Calculated properties

- gaseous SiHI2, name: diiodosilyl radical: binary-encounter-Bethe (BEB) theory on G0W0 levels//ωB97X-D3(BJ) (remark: not checked against measurements) total electron-impact ionization cross section at 70 eV 14.8 Å², total electron-impact ionization cross section at 100 eV 13.4 Å², total electron-impact ionization cross section at 200 eV 9.54 Å², total electron-impact ionization cross section at 500 eV 5.17 Å², total electron-impact ionization cross section at 1000 eV 3.03 Å²
- gaseous Ru(OAc)2, name: bis(acetato)ruthenium: binary-encounter-Bethe (BEB) theory on G0W0 levels//ωB97X-D3(BJ) (remark: not checked against measurements) total electron-impact ionization cross section at 70 eV 21.8 Å², total electron-impact ionization cross section at 100 eV 21.9 Å², total electron-impact ionization cross section at 200 eV 18.3 Å², total electron-impact ionization cross section at 500 eV 11.2 Å², total electron-impact ionization cross section at 1000 eV 6.90 Å²
- gaseous CoCl2(thf), name: dichloro(tetrahydrofuran)cobalt: binary-encounter-Bethe (BEB) theory on G0W0 levels//ωB97X-D3(BJ) (remark: not checked against measurements) total electron-impact ionization cross section at 70 eV 21.5 Å², total electron-impact ionization cross section at 100 eV 21.4 Å², total electron-impact ionization cross section at 200 eV 17.7 Å², total electron-impact ionization cross section at 500 eV 10.9 Å², total electron-impact ionization cross section at 1000 eV 6.71 Å²
- gaseous Sn(acac)2, name: bis(acetylacetonato)tin: binary-encounter-Bethe (BEB) theory on G0W0 levels//ωB97X-D3(BJ) (remark: not checked against measurements) total electron-impact ionization cross section at 70 eV 35.9 Å², total electron-impact ionization cross section at 100 eV 35.2 Å², total electron-impact ionization cross section at 200 eV 28.3 Å², total electron-impact ionization cross section at 500 eV 16.8 Å², total electron-impact ionization cross section at 1000 eV 10.2 Å²
- gaseous MoCl4Br, name: bromotetrachloromolybdenum: binary-encounter-Bethe (BEB) theory on G0W0 levels//ωB97X-D3(BJ) (remark: not checked against measurements) total electron-impact ionization cross section at 70 eV 22.8 Å², total electron-impact ionization cross section at 100 eV 21.7 Å², total electron-impact ionization cross section at 200 eV 16.7 Å², total electron-impact ionization cross section at 500 eV 9.55 Å², total electron-impact ionization cross section at 1000 eV 5.73 Å²
- gaseous S(NHMe)(NEtMe), name: (ethylmethylamido)(methylamido)sulfur: binary-encounter-Bethe (BEB) theory on Hartree-Fock orbitals with an ωB97M-V threshold (remark: not checked against measurements) total electron-impact ionization cross section at 70 eV 18.7 Å², total electron-impact ionization cross section at 100 eV 18.2 Å², total electron-impact ionization cross section at 200 eV 14.4 Å², total electron-impact ionization cross section at 500 eV 8.45 Å², total electron-impact ionization cross section at 1000 eV 5.11 Å²
- gaseous NiF(acac), name: (acetylacetonato)fluoronickel: binary-encounter-Bethe (BEB) theory on G0W0 levels//ωB97X-D3(BJ) (remark: not checked against measurements) total electron-impact ionization cross section at 70 eV 18.5 Å², total electron-impact ionization cross section at 100 eV 19.0 Å², total electron-impact ionization cross section at 200 eV 16.5 Å², total electron-impact ionization cross section at 500 eV 10.6 Å², total electron-impact ionization cross section at 1000 eV 6.67 Å²
- gaseous Se(OH)(OEt), name: ethoxo(hydroxo)selenium: binary-encounter-Bethe (BEB) theory on G0W0 levels//ωB97X-D3(BJ) (remark: not checked against measurements) total electron-impact ionization cross section at 70 eV 13.6 Å², total electron-impact ionization cross section at 100 eV 13.3 Å², total electron-impact ionization cross section at 200 eV 10.7 Å², total electron-impact ionization cross section at 500 eV 6.37 Å², total electron-impact ionization cross section at 1000 eV 3.88 Å²
- gaseous GeMe3(NMe2), name: (dimethylamino)trimethylgermane: binary-encounter-Bethe (BEB) theory on G0W0 levels//ωB97X-D3(BJ) (remark: not checked against measurements) total electron-impact ionization cross section at 70 eV 22.2 Å², total electron-impact ionization cross section at 100 eV 21.3 Å², total electron-impact ionization cross section at 200 eV 16.6 Å², total electron-impact ionization cross section at 500 eV 9.55 Å², total electron-impact ionization cross section at 1000 eV 5.74 Å²
- gaseous Mn(NH2)(CO)3, name: amidotricarbonylmanganese: binary-encounter-Bethe (BEB) theory on Hartree-Fock orbitals with an ωB97M-V threshold (remark: not checked against measurements) total electron-impact ionization cross section at 70 eV 12.8 Å², total electron-impact ionization cross section at 100 eV 13.3 Å², total electron-impact ionization cross section at 200 eV 11.6 Å², total electron-impact ionization cross section at 500 eV 7.44 Å², total electron-impact ionization cross section at 1000 eV 4.68 Å²
- gaseous Ti(NHMe)(OMe)3, name: trimethoxo(methylamido)titanium: binary-encounter-Bethe (BEB) theory on G0W0 levels//ωB97X-D3(BJ) (remark: not checked against measurements) total electron-impact ionization cross section at 70 eV 24.5 Å², total electron-impact ionization cross section at 100 eV 24.3 Å², total electron-impact ionization cross section at 200 eV 19.9 Å², total electron-impact ionization cross section at 500 eV 12.0 Å², total electron-impact ionization cross section at 1000 eV 7.31 Å²
- gaseous GaCl(NEt2), name: chloro(diethylamido)gallium: binary-encounter-Bethe (BEB) theory on G0W0 levels//ωB97X-D3(BJ) (remark: not checked against measurements) total electron-impact ionization cross section at 70 eV 20.8 Å², total electron-impact ionization cross section at 100 eV 20.1 Å², total electron-impact ionization cross section at 200 eV 16.1 Å², total electron-impact ionization cross section at 500 eV 9.60 Å², total electron-impact ionization cross section at 1000 eV 5.91 Å²